Relaxed structures from a DFT study of an O vacancy near the interface of orthorhombic HfO2(100) on amorphous SiO2

They can include metastable forms and reference structures, such as a clean host or a free molecule. Learned potentials proposed many of the starting structures, and made any amorphous part.

A periodic cell (Hf100O347Si74, charge +1, net moment 1 μB), relaxed in HSE06:
521
Lattice="11.312 11.2991 0 -11.2096 11.2991 0 0 0 25.829" pbc="T T T"
O -1.619 7.971 0.01
O -0.099 10.226 0.037
O -1.564 19.276 0.015
O -0.039 21.521 0.041
O -4.495 12.382 0.146
O 2.871 6.01 0.166
O -6.32 7.644 0.217
O 4.934 7.646 0.225
O 6.763 12.376 0.158
O 2.926 17.312 0.158
O 0.335 6.763 0.327
O -4.022 8.847 0.267
O 7.236 8.846 0.269
O -1.938 13.214 0.303
O 9.322 13.208 0.296
O 0.391 18.066 0.327
O -8.809 10.921 0.391
O 2.441 10.916 0.383
O -6.34 15.449 0.425
O 4.915 15.443 0.434
Hf -8.809 13.136 0.943
Hf 2.451 13.133 0.941
Hf 1.141 16.257 0.946
Hf -2.187 4.114 0.953
Hf 1.087 4.957 0.951
Hf -2.132 15.42 0.95
Hf -7.712 9.291 1.079
Hf 3.541 9.289 1.08
Hf -0.013 8.575 1.185
Hf 0.042 19.872 1.193
Hf 4.617 5.875 1.288
Hf -4.456 10.688 1.252
Hf 6.803 10.683 1.263
Hf 4.669 17.177 1.284
Hf -3.068 7.379 1.402
Hf -0.787 11.909 1.431
Hf 10.474 11.908 1.431
Hf -5.329 14.094 1.352
Hf 5.931 14.09 1.361
Hf -3.015 18.682 1.403
O -2.506 10.708 1.753
O 8.754 10.708 1.758
O -6.987 12.908 1.789
O 4.27 12.902 1.792
O -0.343 15.007 1.848
O -0.398 3.702 1.852
O -4.709 6.187 1.883
O 1.848 8.43 1.897
O -4.657 17.491 1.881
O 1.906 19.732 1.897
O 2.013 3.394 2.434
O -5.944 10.058 2.398
O 5.314 10.059 2.412
O 0.992 12.393 2.449
O -3.541 14.627 2.421
O 7.721 14.622 2.426
O 2.066 14.692 2.434
O 0.94 1.094 2.45
O -2.407 5.592 2.579
O -7.107 7.88 2.641
O -1.375 7.906 2.553
O -2.355 16.894 2.576
O -1.325 19.207 2.557
O 3.212 5.569 2.659
O 4.148 7.885 2.651
O -0.266 10.191 2.672
O -4.745 12.317 2.719
O 6.513 12.316 2.729
O 3.268 16.868 2.659
O -0.216 21.491 2.673
O 0.72 6.121 2.948
O 0.774 17.425 2.947
O -3.781 8.637 2.99
O 7.476 8.642 2.994
O -8.242 10.686 3.027
O 3.016 10.686 3.03
O -5.917 15.301 3.032
O 5.346 15.291 3.043
O -1.494 1.621 3.114
O -1.441 12.925 3.112
Hf 0.26 2.837 3.606
Hf -4.231 5.094 3.642
Hf 2.41 7.296 3.605
Hf -6.617 11.813 3.592
Hf 4.642 11.81 3.6
Hf 0.312 14.139 3.604
Hf -4.18 16.398 3.637
Hf 2.468 18.597 3.604
Hf -2.025 9.66 3.702
Hf 9.236 9.663 3.707
Hf 3.42 4.057 4.005
Hf -0.996 6.278 4.01
Hf -5.627 8.557 3.955
Hf 5.629 8.561 3.965
Hf -9.999 10.835 3.973
Hf 1.26 10.836 3.976
Hf -3.289 13.111 4.009
Hf 7.972 13.108 4.018
Hf 3.472 15.356 4.009
Hf -0.943 17.58 4.01
O -0.953 4.224 4.528
O -5.454 6.501 4.485
O 5.804 6.506 4.483
O 1.253 8.753 4.509
O -3.19 11.061 4.528
O 8.068 11.058 4.539
O -7.721 13.265 4.464
O 3.542 13.263 4.475
O -0.906 15.526 4.52
O 1.303 20.051 4.505
O 0.514 1.284 5.02
O -1.728 8.076 5.046
O -6.211 10.318 5.012
O 5.044 10.323 5.036
O 0.564 12.585 5.018
O -1.679 19.377 5.048
O 2.74 5.804 5.107
O -3.935 14.859 5.051
O 7.327 14.857 5.057
O 2.793 17.104 5.112
O 1.672 3.536 5.213
O -2.823 5.805 5.205
O -7.331 8.052 5.24
O -0.59 10.34 5.247
O 1.723 14.836 5.214
O -2.776 17.11 5.2
O -0.536 21.639 5.248
O 3.927 8.055 5.256
O -5.054 12.599 5.303
O 6.209 12.597 5.316
O 0.174 6.515 5.724
O -4.336 8.794 5.68
O 6.917 8.8 5.69
O -8.804 11.047 5.718
O 2.453 11.045 5.725
O 4.704 15.549 5.724
O -6.554 15.553 5.716
O 0.222 17.813 5.725
O -2.083 13.327 5.753
O 9.183 13.324 5.757
Hf 0.069 8.599 6.248
Hf 0.124 19.898 6.249
Hf -2.19 4.071 6.279
Hf 4.552 6.319 6.26
Hf -4.441 10.854 6.255
Hf 6.825 10.856 6.272
Hf -8.913 13.09 6.26
Hf 2.347 13.092 6.262
Hf -2.142 15.375 6.272
Hf 4.605 17.62 6.261
Hf 1.355 5.11 6.638
Hf -3.176 7.396 6.577
Hf -7.625 9.638 6.596
Hf 3.635 9.642 6.613
Hf -0.893 11.931 6.589
Hf 10.377 11.928 6.596
Hf -5.375 14.171 6.645
Hf 1.408 16.414 6.643
Hf -3.127 18.7 6.578
Hf 5.883 14.169 6.653
O -4.861 6.204 7.109
O 1.901 8.54 7.148
O -4.818 17.515 7.111
O 1.963 19.822 7.13
O -0.367 3.964 7.178
O -2.629 10.796 7.164
O 8.639 10.796 7.169
O -7.098 13.045 7.185
O 4.158 13.037 7.208
O -0.316 15.263 7.162
O 0.829 1.139 7.587
O -1.402 7.932 7.63
O -5.869 10.204 7.634
O 0.873 12.434 7.578
O -1.355 19.237 7.628
O 3.135 5.648 7.668
O 5.398 10.209 7.683
O -3.605 14.735 7.703
O 7.659 14.727 7.704
O 3.193 16.94 7.679
O -2.508 5.666 7.827
O -6.998 7.943 7.838
O -0.275 10.171 7.799
O -2.467 16.969 7.813
O -0.212 21.474 7.798
O 1.983 3.38 7.91
O 4.249 7.955 7.862
O -4.713 12.459 7.943
O 6.543 12.457 7.949
O 2.031 14.677 7.915
O 0.764 6.249 8.334
O -3.76 8.528 8.328
O 7.49 8.53 8.335
O 0.816 17.54 8.338
O -1.519 1.746 8.422
O -8.191 10.777 8.363
O 3.069 10.789 8.37
O -1.473 13.042 8.417
O 5.291 15.244 8.421
O -5.969 15.253 8.412
Hf -2.088 9.705 8.843
Hf 0.19 2.87 8.928
Hf -4.34 5.199 8.886
Hf 2.482 7.389 8.854
Hf 9.194 9.698 8.853
Hf -6.487 11.933 8.926
Hf 4.77 11.938 8.947
Hf 0.225 14.18 8.917
Hf -4.289 16.505 8.883
Hf 2.547 18.699 8.854
Hf -10.04 10.779 9.13
Hf 1.213 10.8 9.106
Hf -1.083 6.402 9.169
Hf -1.041 17.697 9.161
Hf 3.42 4.011 9.321
Hf -5.585 8.671 9.271
Hf 5.681 8.675 9.281
Hf -3.316 13.225 9.321
Hf 7.955 13.213 9.316
Hf 3.463 15.323 9.327
O 1.258 20.03 9.643
O -5.576 6.579 9.678
O 5.668 6.601 9.674
O 1.228 8.744 9.682
O -0.936 15.632 9.812
O -0.936 4.362 9.853
O 8.215 11.205 9.935
O -3.014 11.225 9.953
O -7.686 13.244 9.97
O 3.567 13.247 9.992
O 0.623 1.21 10.099
O 0.684 12.529 10.082
O 2.733 5.796 10.22
O -1.672 8.145 10.222
O -6.108 10.434 10.225
O 2.773 17.112 10.235
O -1.648 19.437 10.214
O -0.606 10.355 10.319
O 5.038 10.422 10.329
O -0.549 21.639 10.331
O -2.864 5.952 10.379
O -3.938 15.007 10.382
O 7.333 14.997 10.383
O -2.833 17.255 10.366
O -7.387 8.169 10.508
O 1.605 3.512 10.592
O 3.815 8.164 10.55
O 6.21 12.741 10.581
O -5.047 12.753 10.592
O 1.652 14.827 10.608
O -4.279 8.924 10.941
O 6.963 8.936 10.945
O 0.097 6.622 11.005
O -6.573 15.589 11.036
O 4.691 15.595 11.031
O 0.047 17.838 10.999
O -2.144 2.196 11.124
O -9.004 10.807 11.104
O 2.192 10.8 11.076
O -2.115 13.506 11.135
Hf 4.455 6.371 11.415
Hf 0.096 8.709 11.384
Hf 4.493 17.683 11.414
Hf 0.177 19.931 11.415
Hf -2.256 4.253 11.478
Hf -9.034 12.839 11.486
Hf 2.194 12.853 11.485
Hf -2.206 15.568 11.469
Hf -4.557 10.929 11.639
Hf 6.762 10.938 11.637
Hf -1.293 11.722 11.643
Hf 10.04 11.719 11.655
Hf 1.218 5.229 11.802
Hf -3.069 7.531 11.816
Hf 1.279 16.554 11.829
Hf -3.001 18.834 11.816
O -4.901 6.336 12.137
Hf 3.51 9.613 12.128
Hf -5.311 14.338 12.076
Hf 5.943 14.339 12.057
O -4.838 17.63 12.129
Hf -7.928 9.458 12.294
O 1.868 19.489 12.27
O -0.448 3.971 12.501
O -0.395 15.275 12.486
O 0.302 1.476 12.602
O -2.824 11.035 12.572
O 8.469 11.064 12.566
O 0.308 12.769 12.587
O 2.96 5.865 12.768
O -1.395 8.158 12.83
O 3.066 17.071 12.805
O -0.289 10.267 12.881
O 3.536 12.144 12.869
O -7.743 12.303 12.937
O -1.341 19.461 12.856
O -0.233 21.579 12.905
O -2.501 5.78 12.959
O -6.097 10.355 13.044
O -2.446 17.09 12.952
O -6.657 7.712 13.139
O 4.618 7.724 13.104
O 5.246 10.329 13.094
O -5.128 12.558 13.094
O 6.151 12.559 13.078
O 1.9 3.283 13.224
O 1.94 14.518 13.24
O -3.749 15.093 13.188
O 7.495 15.088 13.187
Si 0.293 2.866 13.4
Si 0.314 14.157 13.394
Si 6.09 7.205 13.537
O -3.986 8.232 13.528
O 7.283 8.238 13.515
O 4.553 14.624 13.527
O -6.673 14.715 13.546
Si -5.178 7.196 13.551
O 0.787 5.857 13.726
Si -6.426 11.808 13.749
Si 4.872 11.801 13.743
O 0.864 17.103 13.756
O 2.641 9.705 13.912
Si -0.953 9.241 13.973
Si -0.89 20.552 13.994
Si -3.465 5.131 14.116
Si -3.408 16.441 14.111
O -8.541 9.823 14.163
Si 3.166 3.479 14.347
Si 2.264 6.093 14.283
Si 2.341 17.386 14.295
Si 3.203 14.766 14.356
O -4.804 5.973 14.589
O -4.747 17.286 14.582
O 0.329 8.637 14.731
O -0.241 13.978 14.848
O 0.374 19.984 14.804
O -0.243 2.677 14.857
O 2.887 4.862 15.118
O 2.562 7.402 15.147
Si 1.897 8.875 15.057
O -2.049 9.587 15.101
O 9.189 9.597 15.098
O 2.955 16.145 15.141
O 2.6 18.699 15.171
Si 1.942 20.185 15.165
O -6.453 11.971 15.374
O 4.815 11.966 15.363
O -8.373 13.621 15.429
O 2.9 13.608 15.448
O -2.523 16.279 15.444
O -2.582 4.966 15.452
O 0.415 11.608 15.947
O -10.82 11.586 15.959
Si -0.219 1.755 16.184
Si -0.22 13.064 16.18
Si -7.134 13.115 16.334
Si 4.153 13.114 16.338
O -1.759 7.33 16.4
O -1.73 18.649 16.411
O 1.875 9.564 16.534
O 5.091 14.444 16.491
O -6.214 14.459 16.49
Si -2.025 8.92 16.597
O -1.767 12.851 16.584
O 9.54 12.861 16.578
Si -2.025 20.236 16.595
Si -1.869 5.749 16.69
Si -1.834 17.067 16.692
O 1.858 20.795 16.682
O -0.474 4.996 17.018
O -0.442 16.314 17.039
Si 0.637 10.452 17.081
Si 0.628 21.746 17.13
O -3.777 14.389 17.243
O 0.565 2.621 17.298
O -0.744 9.612 17.332
O 0.565 13.919 17.3
O 7.523 14.364 17.271
O -3.432 9.149 17.413
O 7.761 9.146 17.392
O -0.784 20.956 17.368
Si -5.229 14.898 17.695
Si 6.07 14.885 17.703
O -7.559 12.684 17.84
O 3.739 12.676 17.843
Si -2.597 13.478 17.817
Si 8.72 13.463 17.827
Si -0.207 3.801 18.094
O -2.646 5.56 18.076
Si -0.196 15.104 18.102
O -5.169 16.469 18.102
O 6.134 16.459 18.102
O -2.633 16.868 18.062
O 1.016 11.216 18.457
O -10.367 11.282 18.481
O -1.56 3.093 18.668
O 8.095 12.247 18.666
O -3.261 12.289 18.671
O -1.56 14.403 18.66
Si -4.167 8.908 18.87
Si 7.051 8.909 18.861
Si -3.94 5.803 18.971
O -5.698 14.069 18.995
O 5.592 14.064 19.005
Si -3.923 17.107 18.962
O -5.783 9.051 19.148
O 5.44 9.061 19.159
O 0.669 4.32 19.316
O -3.945 7.373 19.264
O 7.271 7.374 19.257
Si 4.302 13.15 19.309
Si -6.988 13.154 19.303
O 0.683 15.594 19.334
O 1.257 6.891 19.669
O 1.31 18.163 19.656
O -1.191 11.295 19.849
O -3.455 9.944 19.888
O 7.785 9.924 19.88
Si 0.349 10.922 19.903
Si -2.771 11.402 19.924
Si 8.477 11.374 19.964
O 0.598 20.628 20.038
Si 0.389 22.207 19.951
O 0.505 9.346 20.092
O 10.053 11.239 20.075
O -6.513 11.85 20.101
O 4.774 11.852 20.116
O 3.335 13.957 20.346
O -3.818 5.057 20.39
Si 1.16 5.426 20.35
O -8.177 8.683 20.352
O 3.058 8.72 20.379
O -7.945 13.96 20.35
O -3.782 16.358 20.377
Si 1.192 16.707 20.353
Si 1.6 19.496 20.531
Si 1.528 8.219 20.559
Si -6.575 8.77 20.56
Si 4.665 8.783 20.579
O 2.635 5.1 20.887
O 2.662 16.377 20.895
O -10.181 11.714 21.118
O 1.002 11.756 21.107
O -6.139 15.62 21.2
O 5.115 15.653 21.186
O -6.067 7.43 21.317
O 5.167 7.435 21.326
O -3.126 12.185 21.268
O 8.006 12.179 21.255
Si 3.551 3.895 21.398
Si 3.605 15.192 21.396
O 0.189 5.499 21.648
O -6.218 9.908 21.659
O 5.037 9.914 21.681
Si -6.513 11.481 21.679
Si 4.724 11.484 21.695
Si -4.637 15.907 21.665
Si 6.617 15.915 21.668
O 0.224 16.805 21.652
O 1.073 7.914 22.086
O 1.133 19.215 22.061
O -3.965 14.559 22.222
O 7.258 14.559 22.239
O 3.287 11.747 22.319
O -7.919 11.766 22.364
Si -3.93 12.965 22.393
Si 7.269 12.966 22.414
Si -9.498 11.95 22.544
Si 1.717 11.965 22.524
O -5.415 12.346 22.483
O 5.777 12.366 22.541
O -4.774 5.767 22.808
Si 0.451 6.598 22.814
O -4.726 17.064 22.799
Si 0.503 17.911 22.807
Si -5.801 7.021 22.862
Si 5.452 7.016 22.866
O 3.339 3.668 22.994
O 3.407 14.953 22.992
O 1.381 2.118 23.142
O 1.421 13.435 23.133
O 4.08 6.684 23.637
O 1.228 10.886 23.643
O 4.133 17.996 23.625
O -0.909 6.745 23.665
O -5.091 8.217 23.721
O 6.163 8.21 23.727
O -9.997 10.87 23.654
O -0.851 18.066 23.666
O -3.11 12.716 23.77
O 8.124 12.709 23.768
O 1.662 17.512 23.843
O 1.609 6.199 23.851
Si 2.498 2.844 24.108
Si 2.549 14.139 24.103
Si 2.818 6.945 24.645
Si 2.873 18.252 24.64
O -7.899 13.046 24.948
O 3.349 13.031 24.939
O 2.648 8.47 25.152
Si -5.39 8.676 25.22
Si 5.865 8.675 25.226
Si -10.108 11.062 25.235
Si 1.143 11.067 25.228
O 2.705 19.775 25.152
Si -1.118 6.426 25.253
Si -3.302 13.227 25.258
Si 7.952 13.221 25.261
Si -1.063 17.734 25.252
O 1.864 3.57 25.475
O -0.629 4.781 25.512
O 1.922 14.87 25.472
O -0.574 16.087 25.506
O -6.06 10.099 25.614
O 5.196 10.097 25.622
O -3.795 14.723 25.619
O 7.461 14.716 25.626
O 0.587 1.226 25.756
O -2.662 5.884 25.808
O 0.634 12.53 25.757
O -2.607 17.19 25.806
